Simulation summary

With GGA-PBEsol, we obtain for a neutral F vacancy (site 3 of 4) in Mg3NiF8 (P2/m) (24-atom cell) an average outward displacement of the defect's nearest neighbors of 0.006 Å and a largest displacement magnitude among host-lattice atoms of 0.121 Å.
With GGA-PBEsol, we obtain for a neutral vacancy on the Si sublattice (site 4 of 4) in trigonal SnGe7Si4 (#156) (36-atom supercell) an average outward displacement of the defect's nearest neighbors of -0.397 Å and a largest displacement magnitude among host-lattice atoms of 0.826 Å.
Calculations on a neutral vacancy on the O sublattice (next to 2 Fe) in tetragonal Sr3CuFe2O6 (#123) (48-atom supercell) with GGA-PBEsol yield an average outward displacement of the defect's nearest neighbors of 0.035 Å and a largest displacement magnitude among host-lattice atoms of 0.097 Å.
Calculations on a neutral Si vacancy (8-fold site) in Sr5Si3 (Fmmm) (32-atom cell) with GGA-PBE yield an average outward displacement of the defect's nearest neighbors of 0.107 Å and a largest displacement magnitude among host-lattice atoms of 0.156 Å.
Calculations on a neutral S-on-Hg antisite defect (site 1 of 2) in rhombohedral Cd3Hg2S5 (#160) (30-atom supercell) with r²SCAN yield an average outward displacement of the defect's nearest neighbors of -0.029 Å and a largest displacement magnitude among host-lattice atoms of 0.560 Å.
With r²SCAN, we obtain for a neutral Al-on-Cu antisite defect (site 3 of 3) in monoclinic Ag3Cu3AlSn (#6) (32-atom supercell) an average outward displacement of the defect's nearest neighbors of 0.025 Å and a largest displacement magnitude among host-lattice atoms of 0.191 Å.
Calculations on a neutral Li-on-Pd antisite defect in Heusler LiPd2Ge (#225) (32-atom supercell) with r²SCAN yield an average outward displacement of the defect's nearest neighbors of 0.007 Å and a largest displacement magnitude among host-lattice atoms of 0.042 Å.
With GGA-PBE, we obtain for a neutral vacancy on the Ge sublattice (site 1 of 2) in orthorhombic SiGe3O8 (#71) (36-atom supercell) an average outward displacement of the defect's nearest neighbors of 0.079 Å and a largest displacement magnitude among host-lattice atoms of 0.141 Å.
Calculations on a neutral P-on-As antisite defect (site 3 of 3) in triclinic Ca2Be4As3P (#1) (50-atom supercell) with r²SCAN yield an average outward displacement of the defect's nearest neighbors of -0.065 Å and a largest displacement magnitude among host-lattice atoms of 0.066 Å.
With rev-vdW-DF2, we obtain for a neutral vacancy on the N sublattice (site 1 of 2) in hexagonal boron nitride (BN) (#187) (36-atom supercell) an average outward displacement of the defect's nearest neighbors of -0.072 Å and a largest displacement magnitude among host-lattice atoms of 0.072 Å.
With GGA-PBEsol, we obtain for a neutral Sb-on-In antisite (next to 4 Sb) in In3AsSb2 (P3m1) (24-atom cell) an average outward displacement of the defect's nearest neighbors of 0.121 Å and a largest displacement magnitude among host-lattice atoms of 0.169 Å.
With GGA-PBE, we obtain for a neutral vacancy on the Sb sublattice (next to 3 Al and 1 Ga) in trigonal Ga2AlPSb2 (#156) (24-atom supercell) an average outward displacement of the defect's nearest neighbors of -0.190 Å and a largest displacement magnitude among host-lattice atoms of 0.852 Å.
With GGA-PBE, we obtain for a neutral Nb-on-Ti antisite defect (site 1 of 2) in monoclinic Ti2NbTa2C5 (#8) (30-atom supercell) an average outward displacement of the defect's nearest neighbors of 0.024 Å and a largest displacement magnitude among host-lattice atoms of 0.030 Å.
With GGA-PBEsol, we obtain for a neutral Ti-on-Cd antisite in CdMnTi2O6 (Pc) (40-atom cell) (remark: not the ground state) an average outward displacement of the defect's nearest neighbors of -0.200 Å and a largest displacement magnitude among host-lattice atoms of 0.374 Å.
Calculations on a neutral Al-on-In antisite defect in trigonal InAlN2 (#156) (36-atom supercell) with GGA-PBE yield an average outward displacement of the defect's nearest neighbors of -0.200 Å and a largest displacement magnitude among host-lattice atoms of 0.220 Å.
Calculations on a neutral Ga-on-P antisite defect in zinc-blende gallium phosphide (32-atom supercell) with r²SCAN yield an average outward displacement of the defect's nearest neighbors of 0.063 Å and a largest displacement magnitude among host-lattice atoms of 0.063 Å.